Q: What does GW (G₀W₀@PBE) give for TaO2Br [P4/mmm]?
A: The calculated electronic band gap is 2.13 eV.

Q: What does MACE-MPA-0 (machine-learned potential) give for cubic perovskite sodium niobium oxide?
A: The isotropic shear modulus μ (Hill approximation) is 93.70 GPa, the Hill-averaged Young's modulus is 238.6 GPa, the elastic stiffness coefficient c11 is 373.2 GPa, the elastic stiffness coefficient c12 is 76.14 GPa, the elastic stiffness coefficient c44 is 68.23 GPa and the Poisson's ratio (Hill) is 0.273.

Task: estimate the PBE result for CrHfTa2W2 [#12].
Answer: formation energy per atom 0.10 eV atom⁻¹

Q: What does LDA give for Al2GaN4Sc [#111] (biaxially strained by +1.6% in the (001) plane)?
A: The calculated electronic band gap is 2.93 eV.